reaction AlI3* → AlI2* + I* on Al-terminated θ-CuAl2(001) precovered with 1.1 iPr-amd per nm², 1.83 nm² cell, iPr-amd: N,N'-diisopropylacetamidinate | optB88-vdW//rev-vdW-DF2 (remark: the same calculation in rev-vdW-DF2 missed its lab check on clean surfaces' barriers; the surface itself rearranges; the layer rearranges into a higher form than its reference, and a lower one may exist; the clean surface's value is doubtful; the clean surface's cell may differ in width) | change in transition-state energy from the clean surface, with both energies relative to the gas: -0.21 eV
the reaction cyclo[CCCHCHCHCH]* → cyclo[CCCCHCHCH]* + H* on Si-terminated tetragonal WSi2(112) precovered with 14.5 Si per nm², 1.24 nm² cell | RPBE//rev-vdW-DF2 (remark: the barrier may be far too high, as the path may not begin at the reactant's lowest pose; the surface itself rearranges; the search may have missed a lower arrangement of the layer) | change in transition-state energy from the clean surface, with both energies relative to the gas: 0.12 eV
reaction Ru(cymene)(tmm)* → Ru(cyclo[C(C(CH3)2)CHCHC(CH3)CHCH])(tmm)* + H* on Ru(0001) precovered with 7.5 NH per nm², 1.59 nm² cell, cymene: p-cymene, tmm: trimethylenemethane | RPBE//rev-vdW-DF2 (remark: the layer has a lower arrangement that the search missed; it binds differently on the clean surface) | change in transition-state energy from the clean surface, with both energies relative to the gas: 1.88 eV
the reaction NiCp(NO)* → Ni(NO)* + (Cp)* on Si-terminated NiSi2(111) precovered with 5.2 I per nm², 1.15 nm² cell | rev-vdW-DF2 (remark: this method missed its lab check on clean surfaces' barriers; it binds differently on the clean surface) | change in transition-state energy from the clean surface, with both energies relative to the gas: 1.35 eV
the reaction Rh(C2H4)2(acac)* → Rh(C2H4)2* + acac* on Rh(111) precovered with 5.7 NH per nm², 1.57 nm² cell, acac: acetylacetonate | RPBE//rev-vdW-DF2 (remark: the barrier may be far too high, as the path may not begin at the reactant's lowest pose; it binds differently on the clean surface) | change in transition-state energy from the clean surface, with both energies relative to the gas: 2.21 eV
(CH₃)₃CNH₂(ads) → CH₃C(CH₂)(CH₃)NH₂(ads) + H(ads) on Mo(110) at a (CH₃)₃CN precoverage of 2.9 nm⁻², surface cell area 1.75 nm² | RPBE//rev-vdW-DF2 (remark: the clean surface's cell may differ in width) | change in transition-state energy from the clean surface, with both energies relative to the gas: 2.11 eV
MoOCl₄* dissociation into MoOCl₃* and Cl* on the Si-terminated (112) surface of tetragonal MoSi₂ with 7.3 preadsorbed H atoms per nm², surface cell area 1.24 nm² | r²SCAN+rVV10//rev-vdW-DF2 (remark: the same calculation in rev-vdW-DF2 missed its lab check on clean surfaces' barriers; the saddle has no imaginary mode on a rigid slab; the surface itself rearranges; the layer rearranges into a higher form than its reference, and a lower one may exist) | change in transition-state energy from the clean surface, with both energies relative to the gas: 0.67 eV
reaction H2* + Cl* → HCl* + H* on Si-terminated PtSi(011) (axes b < a < c) precovered with 6.3 Cl per nm², surface cell area 1.58 nm² | optB88-vdW//rev-vdW-DF2 (remark: the same calculation in rev-vdW-DF2 missed its lab check on clean surfaces' barriers) | change in transition-state energy from the clean surface, with both energies relative to the gas: 0.96 eV
Ir(CH₂CCH₂)(CO)₃* dissociation into Ir(CO)₃* and CH₂CCH₂* on Ir(111) with 6.2 preadsorbed CH₃C per nm², surface cell area 1.61 nm² | optB88-vdW//rev-vdW-DF2 (remark: the same calculation in rev-vdW-DF2 missed its lab check on clean surfaces' barriers; the clean surface's cell may differ in width) | change in transition-state energy from the clean surface, with both energies relative to the gas: 1.38 eV
the reaction Si2Cl6* → 2 SiCl3* on Si-terminated NbSi2(10-12) precovered with 6.5 CH3 per nm², 1.53 nm² cell | RPBE//rev-vdW-DF2 (remark: the surface itself rearranges; the layer rearranges into a higher form than its reference, and a lower one may exist; may include a further rebuilding of the surface; the clean surface's value is doubtful; further bonds break past the saddle; it binds differently on the clean surface) | change in transition-state energy from the clean surface, with both energies relative to the gas: 2.72 eV
the reaction Ti(N(CH3)2)4* → Ti(CH3NCH2)(N(CH3)2)3* + H* on Si-terminated C54-TiSi2(111) precovered with 13.2 H per nm², 1.82 nm² cell | RPBE//rev-vdW-DF2 (remark: the layer has a lower arrangement that the search missed; the surface itself rearranges; counts from the reactant's rearranged layer; the search may have missed a lower arrangement of the layer; may include a further rebuilding of the surface) | change in transition-state energy from the clean surface, with both energies relative to the gas: 0.74 eV
reaction CoCp(CO)2* → Co(cyclo[CCHCHCHCH])(CO)2* + H* on Si-terminated CoSi2(111) precovered with 8.1 Cl per nm², surface cell area 1.49 nm² | rev-vdW-DF2 (remark: this method missed its lab check on clean surfaces' barriers; the surface itself rearranges; the layer rearranges into a higher form than its reference, and a lower one may exist; it binds differently on the clean surface) | change in transition-state energy from the clean surface, with both energies relative to the gas: 2.47 eV